Computed values

According to r2SCAN, Cl3IrSr3 [Pm-3m] has a volume of 30.0 Å³/atom.
According to HSE06, InPaF$_6$ [Cmme] has a theoretical least direct gap of 2.74 eV.
At the HSE06 level, SrIn$_2$Te$_2$Br$_2$ [P3m1] shows a theoretical band gap of 1.77 eV.
According to G0W0 from r2SCAN, OsSi$_3$P$_3$H [Cmc2$_1$] (start: r²SCAN) has a least direct gap by G0W0 from r2SCAN of 2.51 eV and an excess of the least direct gap over the band gap by G0W0 from r2SCAN of 0.26 eV.
At the r2SCAN level, CeRe2SiC [Cmcm] shows a volume of 16.0 Å³/atom.
According to r2SCAN+D4, Ti$_2$AsTe$_2$ [P-3m1] has a volume of 23.5 Å³/atom.
At the r2SCAN level, MgNiF$_6$ [R-3] shows a formation energy of -2.50 eV/atom.
At the an optimally tuned hybrid (PBE-based) level, CsAlI4 [I-4] shows a tuned share of exact exchange at short range of 47.1 % and a spread of the Wannier function that it's tuned on of 2.44 Å².
According to r2SCAN+U, MnTi$_6$WO$_{16}$ [Pmmm] has a density of 5.06 g/cm³.
According to r2SCAN, tetragonal barium peroxide has a bulk modulus of 77 GPa. When it is measured, the bulk modulus is 105 GPa.
At the PBE level, ThGeSi [Cmcm] shows a net magnetic moment of 0.00 μB/atom.
According to r2SCAN+rVV10, HfTiF$_8$ [C2/c] has a formation energy of -3.83 eV/atom.